Calculated properties

Task: estimate the DFT (r2SCAN) result for the (110) cubic RuNbTa2 surface in Fm-3m, no. 225 (thickness t = 13.5 Å).
Answer: DOS within ~0.2 eV of EF 0.733 states/eV per atom

Task: estimate the DFT (r2SCAN) result for Ni3RuCo4Si3Ge in Pm.
Answer: E_f -0.33 eV/atom

Task: estimate the DFT-PBEsol result for the (10-11) hexagonal SnBr2 surface in P63/m, no. 176 (thickness t = 8.1 Å).
Answer: γ_surf 0.12 J m⁻²

Q: What does optPBE-vdW give for the (101) tetragonal Cu8CaAs4 surface in I4/m, no. 87 (thickness t = 3.6 Å)?
A: The DOS within ~0.2 eV of EF is 0.563 states/eV per atom.

Task: estimate the DFT (r2SCAN) result for the (11-20) surface of Sc3HfPd4 in R-3m (11.6 Å film).
Answer: vacuum work function 3.62 eV

Task: estimate the mBEEF result for Pb_Sb in a sheet of SbSeO (substitution level 1/10) (remark: doubtful: it includes the strain energy of another functional's geometry).
Answer: ΔE_sub 0.19 eV

Task: estimate the PET-MAD-S 1.6 (machine-learned potential) result for tetragonal Hg2BeCdTe4 in I-42m, no. 121.
Answer: c44 24.73 GPa, maximum zone-centre phonon frequency ω_max of the modelled cell 392.4 cm^-1, mixing enthalpy with respect to I-42m CdHg3Te4 and I-42m CdBe3Te4 -4.258 meV per atom, Hill-averaged Poisson ratio 0.319, polycrystalline longitudinal sound velocity 3.151 km s⁻¹ and transverse sound velocity vt of the polycrystalline aggregate 1.624 km s⁻¹

Task: estimate the DFT-PBEsol result for a neutral Zr vacancy in Zr2CoPt3Si4 in P-4m2 (40-atom cell, from the pure elements).
Answer: E_f 3.91 eV

Task: estimate the DFT-PBEsol result for neutral Sc_Pt (next to 1 Al, 5 Ga and 3 Sc) in monoclinic AlGa3Pt2Sc2 in Cm, no. 8 (32-atom cell, chemical potentials of the pure elements).
Answer: E_f 3.42 eV

Q: What does DFT (r2SCAN) give for the (11-20) trigonal Al3Cu2 surface in P-3m1, no. 164 (thickness t = 6.1 Å)?
A: The nearest-neighbor distance averaged over all atoms is 2.478 angstrom, the slab thickness d between the centres of the outermost atoms is 4.471 angstrom and the separation of the closest pair of atoms is 2.458 angstrom.

Q: What does DFT (r2SCAN) give for Pd_Ni (site 1 of 2) in kagome-staircase V2Ni3O8 (substitution level 1/6) (remark: doubtful: the run may have ended in a false, metastable or unconverged electronic or spin state)?
A: The total spin moment ms of the cell is 10 μ_B.

Task: estimate the PET-MAD-S 1.6 (machine-learned potential) result for trigonal NbHfCN in P3m1, no. 156.
Answer: bulk modulus B 248 GPa

Q: What does TM give for the (311) 3C-Ag surface (thickness t = 8.6 Å)?
A: The vacuum work function is 4.24 eV.
As measured, Ag (Fm-3m) has a work function of 4.26 eV (flagged relatively uncertain, photoemission).

Task: estimate the HISS+SOC result for the (010) surface of Bi2InS4I in C2/m (9.8 Å film).
Answer: ionisation energy 6.18 eV

Task: estimate the PET-MAD-S 1.6 (machine-learned potential) result for neutral V_Cu in monoclinic CuPtTe4 in P2/m, no. 10 (48-atom cell, chemical potentials of the pure elements).
Answer: E_f 0.67 eV

Q: What does N12 give for Cl substituting for O in Ba2FeNbO6 in Fm-3m (1 in 24) (remark: not the ground state; doubtful: the moment doesn't fit the electron count, so bands are partly filled on this k-mesh)?
A: The total spin moment ms of the cell is 16.07 μ_B and the largest atomic spin magnetic moment is 3.783 μ_B.

Task: estimate the hybrid DFT (HSE06) result for neutral V_Sr (10-fold site) in orthorhombic Sr2ZnAsBi in Cmc21, no. 36 (30-atom host supercell).
Answer: theoretical width of the largest electronic gap close to EF 0.628 eV and theoretical ε(lowest unoccupied) − ε(highest occupied) 0.000 eV

Task: estimate the r2SCAN+rVV10 result for the (110) cubic CoNbGe surface in F-43m, no. 216 (thickness t = 14.0 Å).
Answer: ionisation energy 4.39 eV

Q: What does hybrid DFT (HSE06) give for hexagonal InScS2 in P63/mmc, no. 194?
A: The E_f is -1.47 eV/atom.

Task: estimate the hybrid DFT (HSE06) result for a (10-10)-cut slab of VMoC2 (with a thickness of about 10 Å).
Answer: theoretical band gap Eg 0.00 eV

Q: What does r2SCAN+D3(BJ) give for a sheet of SnSSe in P2/m (1 layer)?
A: The E_vac − E_CBM is 5.18 eV.

Task: estimate the TM result for the (11-20) rhombohedral PdY2Se surface in R-3m, no. 166 (thickness t = 5.9 Å).
Answer: vacuum work function 3.20 eV

Task: estimate the HSE12s result for neutral Cr_Zr (site 3 of 3) in rhombohedral CrZr6N7 in R-3m, no. 166 (42-atom host supercell).
Answer: largest atomic spin magnetic moment 2.680 μ_B

Task: estimate the DFT-PBEsol result for tetragonal MoNb5Ti2 in I4/mmm, no. 139.
Answer: DOS within ~0.2 eV of EF 1.563 states/eV per atom